First-principles data

[PET-MAD-S 1.6 (machine-learned potential)] C, sheet, +3% uniaxial strain along a shortest lattice vector: lowest ω_opt(Γ) (< 0 if imaginary) = 816.2 cm^-1
[PET-OMat-S (machine-learned potential)] Sn2GeSe6, two-dimensional crystal, under an in-plane biaxial strain of +3%: strain-induced change in total energy = 16.65 meV per atom, average in-plane stress (tensile positive) = 1.989 N/m